{"compound": "rammelsbergite (NiAs₂)", "system": "(100) slab, d_slab = 7.0 Å", "method": "MACE-MPA-0 (machine-learned potential)", "surface energy [J/m²]": 1.16}
{"compound": "(100)-oriented LiBaGaP₂ surface", "space_group": "I4̄m2", "system": "d_slab = 7.9 Å", "method": "r2SCAN meta-GGA", "remark": "doubtful: it includes the strain energy of another functional's geometry", "surface energy [J/m²]": 0.76}